r²SCAN gives an O atom (bonded to 1 In and 2 Ga; 2.72 Å from the defect) at interstitial H (charge -1; as H on metal; nearest metals Ga at 1.6 Å, Ga at 2.2 Å, In at 2.2 Å, Ga at 2.8 Å and Zn at 3.0 Å) in amorphous InGaZnO4 cooled from the melt at 270 K/ps (remark: such values missed their lab check; a learned potential made the glass; usually not the lowest form at this charge) a quadrupole coupling C_Q of ¹⁷O of 5.26 MHz and a field-gradient asymmetry η of 0.29. scalar-relativistic r2SCAN predicts that the isolated neutral Ag–Pb diatomic system (lowest potential curve found, separated-atom asymptote set to zero) (remark: not checked against measurements) has an interaction energy (0.4 Å apart) of 8495.3 eV, an interaction energy (0.45 Å apart) of 5939.8 eV, an interaction energy (0.5 Å apart) of 4295.9 eV, an interaction energy (0.6 Å apart) of 2411.5 eV, an interaction energy (0.7 Å apart) of 1398.4 eV and an interaction energy (0.8 Å apart) of 831.8 eV.